HISS gives As2Ga2InN in Cm a calculated VBM–CBM gap of 0.00 eV. HSE06 gives Al3CoPt2 in P4/mmm (uniaxial [110] strain of +1.5%, laterally clamped) a calculated VBM–CBM gap of 0.00 eV. r²SCAN gives Br2CoF2K2 in C2/m (-1% biaxial strain parallel to (001)) (remark: doubtful: two programs disagree under PBEsol) a calculated VBM–CBM gap of 1.61 eV. HSE06 gives rocksalt HfN ([111] axis strained uniaxially by +1.6%) a calculated VBM–CBM gap of 0.00 eV. As measured, unstrained HfN (Fm-3m) has a band gap of 0 eV (a metal, no gap). PBEsol gives AsH2SbSr2 in Pm a calculated VBM–CBM gap of 0.00 eV. PBEsol gives GaInLi2Mg2O6 in C2 a calculated VBM–CBM gap of 2.91 eV. LDA (VWN) gives Mn3Rh in Pm-3m ((001) plane strained biaxially by +2.25%, remaining dimensions unchanged) a calculated VBM–CBM gap of 0.00 eV. DD-r2SCANH+SOC predicts that MgO6S2 in R3 has a calculated VBM–CBM gap of 9.47 eV.